Calculated properties

Calculations on the reaction PH3(g) → PH2* + H* (dissociative adsorption; PH2 goes to the Ga atom and H to the Ge atom) at the two atoms of one dimer (bare Ge and bare Ga) on clean Ge(001)-(2×1) (2.56 nm² cell) with transition-state theory on r2SCAN+rVV10 (remark: this method missed its lab check on barriers; the adsorbed state is at another site) yield a log₁₀ of the first-order rate constant for reaction from the adsorbed state, in s⁻¹, at 300 °C of 2.5, a log₁₀ of the first-order rate constant for reaction from the adsorbed state, in s⁻¹, at 400 °C of 4.0 and a log₁₀ of the first-order rate constant for reaction from the adsorbed state, in s⁻¹, at 500 °C of 5.1. With transition-state theory on HSE06-D3(BJ)//r2SCAN+rVV10, we obtain for the reaction SiH3CH3(g) → SiH2CH3* + H* (dissociative adsorption) at the two atoms of one dimer (bare Si and bare Si) on Si(001)-(2×1) with all other surface sites capped by Br (2.36 nm² cell) (remark: r2SCAN+rVV10 missed its lab check on barriers) a log₁₀ of the first-order rate constant for reaction from the adsorbed state, in s⁻¹, at 1000 °C of 11.5. With transition-state theory on r2SCAN+rVV10, we obtain for the reaction Cl* + H* → HCl(g) (recombinative desorption) at facing atoms of two dimer rows (Si-Cl and Ge-H) on otherwise clean Si(001)-2×1 (2.36 nm² cell) (remark: this method missed its lab check on barriers; a state with two lone dangling bonds may have a lower, spin-polarized form; the products lie above the transition state) a decadic logarithm of the kinetic constant for passing over the barrier, k in s⁻¹, at 400 °C of -0.9, a decadic logarithm of the kinetic constant for passing over the barrier, k in s⁻¹, at 600 °C of 2.4, a decadic logarithm of the kinetic constant for passing over the barrier, k in s⁻¹, at 800 °C of 4.5 and a decadic logarithm of the kinetic constant for passing over the barrier, k in s⁻¹, at 1000 °C of 5.9. Calculations on the etch step (*O)SiF3 + HCl(g) + H2O(g) → *OH + H2O(g) + SiClF3(g) (HCl breaking the last Si-O back bond, with H2O as the proton's relay; once the site has reacted with 1 HF) on α-quartz SiO<sub>2</sub>(0001) slab at a geminal hydroxyl coverage of 9.7 OH/nm² (1.44 nm² cell) with transition-state theory on HSE06-D3(BJ)//r2SCAN+rVV10 (remark: r2SCAN+rVV10 missed its lab check on barriers; a proton is already shared or passed in the adsorbed state; the products lie above the transition state) yield a base-10 logarithm of the first-order rate constant in s⁻¹ for reaction of the adsorbed reactant at 25 °C of -12.8, a base-10 logarithm of the first-order rate constant in s⁻¹ for reaction of the adsorbed reactant at 250 °C of -2.5 and a base-10 logarithm of the first-order rate constant in s⁻¹ for reaction of the adsorbed reactant at 600 °C of 3.0. Calculations on the reaction CH3* + H* → CH4(g) (recombinative desorption) at two bonded surface atoms (Si-CH3 and C-H) on otherwise H-terminated 4H-SiC(11-20) (1.07 nm² cell) with transition-state theory on ωB97M-V//r2SCAN+rVV10 (remark: r2SCAN+rVV10 missed its lab check on barriers) yield a decadic logarithm of the kinetic constant for passing over the barrier, k in s⁻¹, at 1100 °C of 0.5, a decadic logarithm of the kinetic constant for passing over the barrier, k in s⁻¹, at 1350 °C of 2.6 and a decadic logarithm of the kinetic constant for passing over the barrier, k in s⁻¹, at 1600 °C of 4.1. With transition-state theory on HSE06-D3(BJ)//r2SCAN+rVV10, we obtain for the reaction Cl* + H* → HCl(g) (recombinative desorption) at the two atoms of one dimer (Si-Cl and Si-H) on Si(001)-(2×1):H with one As atom in the nearest like top-layer position not directly bonded to the reaction site, which is itself not part of the H coverage (no H on As, 2.36 nm² cell) (remark: r2SCAN+rVV10 missed its lab check on barriers; the products lie above the transition state; the saddle may be that of another motion) a decadic logarithm of the kinetic constant for passing over the barrier, k in s⁻¹, at 400 °C of -5.6, a decadic logarithm of the kinetic constant for passing over the barrier, k in s⁻¹, at 600 °C of -0.9, a decadic logarithm of the kinetic constant for passing over the barrier, k in s⁻¹, at 800 °C of 2.0 and a decadic logarithm of the kinetic constant for passing over the barrier, k in s⁻¹, at 1000 °C of 4.1. With transition-state theory on r2SCAN+rVV10, we obtain for the reaction O-Ti(OiPr)3* + H2O → O-Ti(OH)(OiPr)2* + iPrOH (co-reactant's ligand exchange; following O-H* + Ti(OiPr)4 → O-Ti(OiPr)3* + iPrOH; the grafted Ti is bonded to one O and one OH of the surface) on amorphous InGaZnO<sub>4</sub> with 6.9 OH groups per square nanometer (1.16 nm² cell) (remark: this method missed its lab check on barriers; one patch of a glass that a learned potential made; the products lie above the transition state) a log₁₀ of the first-order rate constant for reaction from the adsorbed state, in s⁻¹, at 400 °C of 6.3. Calculations on the etch step *OH + *OH → *O + H2O(g) (H2O forming from OH and a neighbouring OH; once the site has reacted with 2 HCl) on bare TiO<sub>2</sub> anatase (101) (1.16 nm² cell) with transition-state theory on RPBE//r2SCAN+rVV10 (remark: not checked against measurements; the initial surface may have a lower form; the products lie above the transition state) yield a decimal logarithm of the rate constant for surmounting the barrier (s⁻¹) at T = 25 °C of -0.2, a decimal logarithm of the rate constant for surmounting the barrier (s⁻¹) at T = 250 °C of 5.2 and a decimal logarithm of the rate constant for surmounting the barrier (s⁻¹) at T = 600 °C of 8.0. With transition-state theory on r2SCAN+rVV10, we obtain for the reaction BH3(g) → BH2* + H* (dissociative adsorption; BH2 goes to the Si atom and H to the P atom) at the two atoms of one dimer (bare Si and bare P) on clean Si(001)-(2×1) (2.36 nm² cell) (remark: this method missed its lab check on barriers; a lower path may exist) a log₁₀ of the first-order rate constant for reaction from the adsorbed state, in s⁻¹, at 400 °C of 6.3, a log₁₀ of the first-order rate constant for reaction from the adsorbed state, in s⁻¹, at 600 °C of 8.1, a log₁₀ of the first-order rate constant for reaction from the adsorbed state, in s⁻¹, at 800 °C of 9.2 and a log₁₀ of the first-order rate constant for reaction from the adsorbed state, in s⁻¹, at 1000 °C of 10.0. With transition-state theory on rev-vdW-DF2//r2SCAN+rVV10, we obtain for the etch step *WO2 + *Cl → WO2Cl(g) (the W is an adatom, and takes Cl from the terrace) on W(110) with 5.3 Cl per nm² on its terrace (1.13 nm² cell) (remark: not checked against measurements; the products lie above the transition state) a decimal logarithm of the rate constant for surmounting the barrier (s⁻¹) at T = 25 °C of -0.4, a decimal logarithm of the rate constant for surmounting the barrier (s⁻¹) at T = 250 °C of 5.4 and a decimal logarithm of the rate constant for surmounting the barrier (s⁻¹) at T = 600 °C of 8.4. With transition-state theory on r2SCAN+rVV10, we obtain for the etch step (*N)2(*NH)SiCl + HF(g) + HF(g) → (*N)2(*NH)SiF + HCl(g) + HF(g) (HF replacing Cl, with a second HF as the proton's relay) on Cl/NH-terminated β-Si<sub>3</sub>N<sub>4</sub>(0001) (6.0 Cl/nm², 6.0 NH/nm²) (1.50 nm² cell) (remark: this method missed its lab check on barriers) a base-10 logarithm of the first-order rate constant in s⁻¹ for reaction of the adsorbed reactant at 25 °C of -15.1, a base-10 logarithm of the first-order rate constant in s⁻¹ for reaction of the adsorbed reactant at 250 °C of -4.3 and a base-10 logarithm of the first-order rate constant in s⁻¹ for reaction of the adsorbed reactant at 600 °C of 1.4. With transition-state theory on r2SCAN+rVV10, we obtain for the reaction N-H* + Hf(NMe2)4 → N-Hf(NMe2)3* + HNMe2 (first ligand exchange) on aminated monoclinic HfO2(001), with 3.8 bridging NH2 and 3.8 bridging OH per nm² (1.06 nm² cell) (remark: this method missed its lab check on barriers) a log₁₀ of the first-order rate constant for reaction from the adsorbed state, in s⁻¹, at 100 °C of 5.8, a log₁₀ of the first-order rate constant for reaction from the adsorbed state, in s⁻¹, at 200 °C of 7.3, a log₁₀ of the first-order rate constant for reaction from the adsorbed state, in s⁻¹, at 300 °C of 8.2 and a log₁₀ of the first-order rate constant for reaction from the adsorbed state, in s⁻¹, at 400 °C of 8.9. With transition-state theory on rev-vdW-DF2//r2SCAN+rVV10, we obtain for the reaction NMe2* + H* → HNMe2 (ligand's removal by adsorbed hydrogen; following HNMe2 → NMe2* + H*) on clean (0001) surface of Ru (1.01 nm² cell) (remark: not checked against measurements; the products lie above the transition state) a decadic logarithm of the kinetic constant for passing over the barrier, k in s⁻¹, at 100 °C of -3.6, a decadic logarithm of the kinetic constant for passing over the barrier, k in s⁻¹, at 200 °C of 0.2, a decadic logarithm of the kinetic constant for passing over the barrier, k in s⁻¹, at 300 °C of 2.6 and a decadic logarithm of the kinetic constant for passing over the barrier, k in s⁻¹, at 400 °C of 4.3. With transition-state theory on r2SCAN+rVV10, we obtain for the reaction CH3* + H* → CH4(g) (recombinative desorption) at an adatom and the nearest rest atom (N-CH3 and Ga-H) on otherwise H-covered GaN(0001)-2×2 with N adatoms (1.05 nm² cell) (remark: this method missed its lab check on barriers; a spin crossing wasn't calculated; its electronic state is in doubt) a decadic logarithm of the kinetic constant for passing over the barrier, k in s⁻¹, at 700 °C of -2.9, a decadic logarithm of the kinetic constant for passing over the barrier, k in s⁻¹, at 900 °C of 0.4 and a decadic logarithm of the kinetic constant for passing over the barrier, k in s⁻¹, at 1100 °C of 2.7. With transition-state theory on rev-vdW-DF2//r2SCAN+rVV10, we obtain for the ligand transfer F* + SiCl(CH3)3 → Cl* + SiF(CH3)3, which hands Cl to a top Zn atom (originally bonded to 4 F and 1 O) on fluorinated w-ZnO(10-10) (11.9 F/nm²) (1.34 nm² cell) (remark: r2SCAN+rVV10 missed its lab check on barriers; the surface is metastable, as it has a lower form) a log10 of the first-order rate constant in s⁻¹ for reaction of the adsorbed reactant at 150 °C of 4.7, a log10 of the first-order rate constant in s⁻¹ for reaction of the adsorbed reactant at 250 °C of 6.2 and a log10 of the first-order rate constant in s⁻¹ for reaction of the adsorbed reactant at 350 °C of 7.2. With transition-state theory on rev-vdW-DF2//r2SCAN+rVV10, we obtain for the ligand transfer O* + SF4 → O-SF3* + F*, which hands F to a top In atom (originally bonded to 5 O) on clean In<sub>2</sub>O<sub>3</sub>(111) surface of the bixbyite phase (1.78 nm² cell) (remark: not checked against measurements; a lower path may exist; the ligand ends on another atom) a log10 of the first-order rate constant in s⁻¹ for reaction of the adsorbed reactant at 150 °C of 10.5, a log10 of the first-order rate constant in s⁻¹ for reaction of the adsorbed reactant at 250 °C of 10.9 and a log10 of the first-order rate constant in s⁻¹ for reaction of the adsorbed reactant at 350 °C of 11.1. Calculations on the reaction H* + H* → H2(g) (recombinative desorption) at neighbouring atoms of two dimers in one row (Ge-H and Ge-H) on otherwise clean Ge(001)-2×1 with in-plane strain ε∥ = −1.5% (2.48 nm² cell) with transition-state theory on HSE06-D3(BJ)//r2SCAN+rVV10 (remark: r2SCAN+rVV10 missed its lab check on barriers) yield a decadic logarithm of the kinetic constant for passing over the barrier, k in s⁻¹, at 300 °C of 0.3, a decadic logarithm of the kinetic constant for passing over the barrier, k in s⁻¹, at 400 °C of 2.3 and a decadic logarithm of the kinetic constant for passing over the barrier, k in s⁻¹, at 500 °C of 3.7. Calculations on the reaction O-H* + O-Zr(NMe2)3* → (O)2Zr(NMe2)2* + HNMe2 (later ligand exchange; following O-H* + Zr(NMe2)4 → O-Zr(NMe2)3* + HNMe2; the grafted Zr is bonded to two O of the surface) on hydroxylated m-ZrO<sub>2</sub>(-111) with 4.5 bridging OH groups per nm² (1.33 nm² cell) with transition-state theory on HSE06-D3(BJ)//r2SCAN+rVV10 (remark: r2SCAN+rVV10 missed its lab check on barriers; the products lie above the transition state) yield a decadic logarithm of the kinetic constant for passing over the barrier, k in s⁻¹, at 100 °C of -2.2, a decadic logarithm of the kinetic constant for passing over the barrier, k in s⁻¹, at 200 °C of 1.1, a decadic logarithm of the kinetic constant for passing over the barrier, k in s⁻¹, at 300 °C of 3.2 and a decadic logarithm of the kinetic constant for passing over the barrier, k in s⁻¹, at 400 °C of 4.7. With transition-state theory on rev-vdW-DF2//r2SCAN+rVV10, we obtain for the etch step *Co + *Br → CoBr(g) (the Co is an adatom, and takes Br from the terrace) on Co(0001) with 1.2 Br/nm² on the terrace (0.84 nm² cell) (remark: not checked against measurements; the products lie above the transition state) a decimal logarithm of the rate constant for surmounting the barrier (s⁻¹) at T = 25 °C of 7.6, a decimal logarithm of the rate constant for surmounting the barrier (s⁻¹) at T = 250 °C of 9.7 and a decimal logarithm of the rate constant for surmounting the barrier (s⁻¹) at T = 600 °C of 10.8. Calculations on the reaction H* + H* → H2(g) (recombinative desorption) at neighbouring atoms of two dimers in one row (Si-H and Si-H) on otherwise clean Si(001)-2×1 having one Sn atom as dimer partner of the first atom (2.36 nm² cell) with transition-state theory on HSE06-D3(BJ)//r2SCAN+rVV10 (remark: r2SCAN+rVV10 missed its lab check on barriers) yield a decadic logarithm of the kinetic constant for passing over the barrier, k in s⁻¹, at 400 °C of -1.2, a decadic logarithm of the kinetic constant for passing over the barrier, k in s⁻¹, at 600 °C of 2.1, a decadic logarithm of the kinetic constant for passing over the barrier, k in s⁻¹, at 800 °C of 4.2 and a decadic logarithm of the kinetic constant for passing over the barrier, k in s⁻¹, at 1000 °C of 5.7. Calculations on the reaction Be (adatom) + In (top layer) → Be (top layer) + In (adatom) (an adatom's exchange into the top layer) on clean InP(110) surface (1.47 nm² cell) with transition-state theory on RPBE//r2SCAN+rVV10 (remark: not checked against measurements) yield a decadic logarithm of the kinetic constant for passing over the barrier, k in s⁻¹, at 400 °C of 10.7, a decadic logarithm of the kinetic constant for passing over the barrier, k in s⁻¹, at 550 °C of 11.1 and a decadic logarithm of the kinetic constant for passing over the barrier, k in s⁻¹, at 700 °C of 11.3. With transition-state theory on RPBE//r2SCAN+rVV10, we obtain for the etch step *NbCl3 + *Cl → NbCl4(g) (the Nb is an adatom, and takes Cl from the terrace) on Nb(110) with 0.8 Cl/nm² on the terrace (1.23 nm² cell) (remark: not checked against measurements; a higher saddle may lie on the way; the products lie above the transition state) a decimal logarithm of the rate constant for surmounting the barrier (s⁻¹) at T = 25 °C of 5.7, a decimal logarithm of the rate constant for surmounting the barrier (s⁻¹) at T = 250 °C of 8.6 and a decimal logarithm of the rate constant for surmounting the barrier (s⁻¹) at T = 600 °C of 10.2.